Calculated properties

compound, space group, functional, result
CoP4, P21/c, DFT (r2SCAN), plasma frequency 0.75 eV; rms Fermi velocity 2.53 ×10⁵ m/s; resistivity times mean free path 241 ×10⁻¹⁶ Ω m²; lowest plasma frequency 0.51 eV; highest plasma frequency 1.00 eV; resistivity times mean free path along best axis 145 ×10⁻¹⁶ Ω m²
orthorhombic Ca-Pd-In compound Ca₂Pd₃In₅, No. 36, DFT (r2SCAN), plasma frequency 3.71 eV; rms Fermi velocity 5.08 ×10⁵ m/s; resistivity times mean free path 19.3 ×10⁻¹⁶ Ω m²; lowest plasma frequency 2.61 eV; highest plasma frequency 4.75 eV; resistivity times mean free path along best axis 12.2 ×10⁻¹⁶ Ω m²
orthorhombic YbCoGe₂ (ytterbium cobalt germanide), No. 63, DFT (r2SCAN), plasma frequency 3.99 eV; rms Fermi velocity 3.54 ×10⁵ m/s; resistivity times mean free path 11.7 ×10⁻¹⁶ Ω m²; lowest plasma frequency 3.07 eV; highest plasma frequency 4.69 eV; resistivity times mean free path along best axis 8.46 ×10⁻¹⁶ Ω m²
rhombohedral Nd-Co-Ga compound Nd₂Co₁₅Ga₂, No. 166, DFT (r2SCAN), plasma frequency 3.10 eV; rms Fermi velocity 2.71 ×10⁵ m/s; resistivity times mean free path 18.4 ×10⁻¹⁶ Ω m²; lowest plasma frequency 2.93 eV; highest plasma frequency 3.41 eV; resistivity times mean free path along best axis 17.3 ×10⁻¹⁶ Ω m²
tetragonal Ta-W compound Ta₃W, No. 123, DFT (r2SCAN), plasma frequency 8.18 eV; rms Fermi velocity 6.74 ×10⁵ m/s; resistivity times mean free path 5.25 ×10⁻¹⁶ Ω m²; lowest plasma frequency 8.03 eV; highest plasma frequency 8.48 eV; resistivity times mean free path along best axis 4.80 ×10⁻¹⁶ Ω m²
orthorhombic Y-Cu compound Y₃Cu₁₁, No. 71, DFT (r2SCAN), plasma frequency 4.15 eV; rms Fermi velocity 4.57 ×10⁵ m/s; resistivity times mean free path 14.4 ×10⁻¹⁶ Ω m²; lowest plasma frequency 3.46 eV; highest plasma frequency 5.27 eV; resistivity times mean free path along best axis 9.55 ×10⁻¹⁶ Ω m²
orthorhombic La-Y-Pd compound LaY₂Pd, No. 62, DFT (r2SCAN), plasma frequency 1.47 eV; rms Fermi velocity 1.95 ×10⁵ m/s; resistivity times mean free path 48.2 ×10⁻¹⁶ Ω m²; lowest plasma frequency 1.28 eV; highest plasma frequency 1.65 eV; resistivity times mean free path along best axis 39.5 ×10⁻¹⁶ Ω m²
monoclinic Y₄Nb₂In₃C₃ (yttrium niobium indium carbide), No. 15, DFT (r2SCAN), plasma frequency 2.37 eV; rms Fermi velocity 3.31 ×10⁵ m/s; resistivity times mean free path 30.6 ×10⁻¹⁶ Ω m²; lowest plasma frequency 1.30 eV; highest plasma frequency 2.79 eV; resistivity times mean free path along best axis 22.5 ×10⁻¹⁶ Ω m²
cubic Ho₄Rh₇Ge₆ (holmium rhodium germanide), No. 229, DFT (r2SCAN), plasma frequency 2.80 eV; rms Fermi velocity 3.12 ×10⁵ m/s; resistivity times mean free path 21.4 ×10⁻¹⁶ Ω m²
tetragonal Nb₅Ru₁₀ZnB₄ (niobium ruthenium zinc boride), No. 83, DFT (r2SCAN), plasma frequency 3.25 eV; rms Fermi velocity 4.00 ×10⁵ m/s; resistivity times mean free path 19.9 ×10⁻¹⁶ Ω m²; lowest plasma frequency 2.15 eV; highest plasma frequency 4.74 eV; resistivity times mean free path along best axis 10.1 ×10⁻¹⁶ Ω m²
La6MgZn3, P21/m, DFT (r2SCAN), plasma frequency 1.73 eV; rms Fermi velocity 1.85 ×10⁵ m/s; resistivity times mean free path 33.3 ×10⁻¹⁶ Ω m²; lowest plasma frequency 1.57 eV; highest plasma frequency 1.81 eV; resistivity times mean free path along best axis 30.2 ×10⁻¹⁶ Ω m²
tetragonal Y-Ta-Ga compound YTa₂Ga₄, No. 139, DFT (r2SCAN), plasma frequency 3.65 eV; rms Fermi velocity 5.07 ×10⁵ m/s; resistivity times mean free path 19.7 ×10⁻¹⁶ Ω m²; lowest plasma frequency 3.37 eV; highest plasma frequency 4.14 eV; resistivity times mean free path along best axis 16.5 ×10⁻¹⁶ Ω m²